Simulation summary

| Formula | Space group | Case | measured | Theory | Remark | Result |
|---|---|---|---|---|---|---|
| Cd1 La2 Y1 | P4/mmm, No. 123 | - | - | hybrid DFT (HSE06) | - | second-order elastic constant C33 61.86 GPa; second-order elastic constant C44 27.35 GPa; Hill-averaged Poisson ratio 0.230; longitudinal acoustic velocity (polycrystalline average) 3.315 km s⁻¹; transverse sound velocity v_t of the polycrystalline aggregate 1.964 km s⁻¹; Debye temperature Θ_D from the average sound velocity 203.6 K |
| TiIr2In | Fm-3m | - | - | DFT-LDA | - | N(E) within ~0.2 eV of E_F 1.263 states/eV per atom; mean carrier speed at the Fermi energy 1.967 10⁵ m/s |
| Ag2 S1 | Cmcm, No. 63 | - | Ag2 S1 (P21/c): band gap = 1.1 eV (approximate) | HSEsol | - | calculated energy gap 2.11 eV |
| Au3 Cu2 La1 | P6/mmm, No. 191 | - | - | DFT (PBEsol) | - | atomic volume 18.3 Å³ per atom |
| ordered Cs0.5RbNa1.5Sb | R-3m, No. 166 | - | - | hybrid DFT (HSE06) | - | calculated density 2.922 g/cc; mean nearest-neighbour distance 3.338 Å; lattice parameter a 6.778 Å; cell length c 26.41 Å; average nearest-neighbor distance at the 3-coordinate Sb site 3.023 Å |
| ordered GaAs0.25Sb0.75 | P-4m2, No. 115 | - | - | DFT (r2SCAN) | - | calculated density 5.475 g/cc; mean nearest-neighbour distance 2.593 Å; lattice parameter a 4.262 Å; average nearest-neighbor distance at the 4-coordinate Ga site 2.607 Å |
| Au1 Fr1 Se1 | Cmcm, No. 63 | - | - | r2SCAN+D3(BJ)-ATM | - | calculated minimum direct energy gap 1.673 eV |
| Ca2 Ga1 Li3 | Cm, No. 8 | - | - | DFT (PBEsol) | - | calculated energy gap 0.00 eV |
| ordered AlSb0.5As0.5 | P4/mmm, No. 123 | +2.4% uniaxial strain along [110], other dimensions held | - | DFT (r2SCAN) | - | mean nearest-neighbour distance 2.744 Å; minimum first-shell distance around Al 2.744 Å; longest Al–neighbour distance in the first coordination sphere 2.834 Å |
| Co1 Ge2 Ir1 Y1 | I-4m2, No. 119 | - | - | DFT-LDA | - | N(E) within ~0.2 eV of E_F 0.476 states/eV per atom |
| Al2 Hf3 In3 | P-62m, No. 189 | - | - | optB88-vdW | doubtful: it includes the strain energy of another functional's geometry | formation energy from the elements -0.22 eV per atom |
| B1 Co2 Ge1 Y1 | I4mm, No. 107 | - | - | r2SCAN-L | doubtful: it includes the strain energy of another functional's geometry | formation energy from the elements -0.51 eV per atom |